{"compound": "hexagonal La2O3", "space_group": "P-3m1", "system": "interstitial Ar", "method": "DD-RSH-CAM", "closest argon–oxygen distance, charge state 0 [Å]": 2.57}
{"compound": "tetragonal HfO2", "system": "Ar_i center", "method": "DD-RSH-CAM", "remark": "this charge state isn't settled", "closest argon–oxygen distance, charge state +2 [Å]": 2.36, "closest argon–oxygen distance, charge state 0 [Å]": 2.42, "closest argon–oxygen distance, charge state -1 [Å]": 2.43}
{"compound": "monoclinic Ga2O3", "system": "Ar_i center", "method": "DD-RSH-CAM", "closest argon–oxygen distance, charge state 0 [Å]": 2.29}